Computed values

Mg2PdZn [P4/mmm] by DFT (r2SCAN) → volume 16.5 Å³ per atom
CuRhF6 [P-31c] by DFT (r2SCAN) → effective density of valence states at 300 K 1.8e+20 per cm³, distance to the next valence band of its spin 0.00 eV, distance to the valence top of the other spin 0.30 eV
SrCaGa [Pnma, orthorhombic] by DFT (r2SCAN) → volume 33.7 Å³ per atom
SrEuBr2F2 [P4mm], 151Eu Mössbauer spectrum by r²SCAN+rVV10 → isomer shift against EuF3 (Eu) -14.5 mm/s, quadrupole coupling (Eu) 6.25 mm/s, field gradient Vzz (Eu) 4.97 ×10²¹ V/m², field gradient's asymmetry (Eu) 0.00
RbH2Cl [Pmmn, orthorhombic] by r²SCAN+rVV10 → distance to the next valence band 0.00 eV
Na2Ag2ThSe4 [C2/m, monoclinic] by r²SCAN+rVV10 shifted to the HSE06 gap → refractive index at long wavelengths 2.55, electronic permittivity 6.49, refractive index at 589 nm 2.82, birefringence at long wavelengths 0.092, birefringence at 589 nm 0.165, onset of direct absorption at 1 per μm 2.21 eV
CaPdZn3 [Cmcm, orthorhombic] by DFT (r2SCAN) → interband ε2 (3 eV) 7.9, interband ε2 (5 eV) 3.9
Cs3Sr2SnBr9 [P-3m1, trigonal] by r²SCAN+rVV10 shifted to the HSE06 gap → onset of direct absorption at 1 per μm 4.29 eV, calculated onset above band gap 0.18 eV, onset of direct absorption at 10 per μm 4.41 eV, direct absorption at 589 nm 0.00 per μm, efficiency of an ideal solar cell 0.5 μm thick by direct absorption 0.0 %
CaIn [I4/mmm, tetragonal] by DFT (r2SCAN) → states at the Fermi level per eV per atom of its element (Ca 3d) 0.28, states at the Fermi level per eV per atom of its element (In 5s) 0.043, states at the Fermi level per eV per atom of its element (In 5p) 0.43
C6H16Cl2N2Pd [Cc, monoclinic] by r²SCAN+rVV10 → electron mass (at 3° from a) 1.8 m_e, electron mass (along b) 9.6 m_e, electron mass (at 3° from the normal to the ab plane) 35 m_e
HfSb [P63/mmc, hexagonal] by DFT (r2SCAN) → absorption of a small sphere in water (400 to 700 nm) 14 μm²/μm³, absorption of a small sphere in water (700 to 1350 nm) 7.4 μm²/μm³
Ag6Au5 [C2/m, monoclinic] by DFT (r2SCAN) → plasma frequency 6.82 eV, rms Fermi velocity 11.0 ×10⁵ m/s, resistivity times mean free path 12.1 ×10⁻¹⁶ Ω m², lowest plasma frequency 5.58 eV, highest plasma frequency 7.72 eV, resistivity times mean free path along best axis 9.85 ×10⁻¹⁶ Ω m²
Ba2InTcO6 [Fm-3m, cubic] by hybrid DFT (HSE06) → calculated least direct gap 1.50 eV
Hf2RhGe2 [P4/mbm, tetragonal] by DFT (r2SCAN) → interband ε2 (3 eV) 18, interband ε2 (5 eV) 11
La2NiPd3Ga2 [P3m1, trigonal] by DFT (r2SCAN) → volume 20.1 Å³ per atom
CrP2O7 [P21, monoclinic] by r²SCAN+U → bulk over shear modulus 1.54, longitudinal sound speed 6.56 km/s, transverse sound speed 3.87 km/s, mean sound speed 4.29 km/s, Debye temperature 552 K, minimum lattice thermal conductivity 1.5 W/(m K)